crystal, system, functional, remark, molecular adsorption energy (negative if bound) [eV]
amorphous SiO2 with 4.1 OH per nm², "pivalic acid adsorbed, 1.45 nm² cell", ωB97M-V//r²SCAN+rVV10, not checked against measurements; one patch of a glass that a learned potential made; the slab has a lower form, -1.30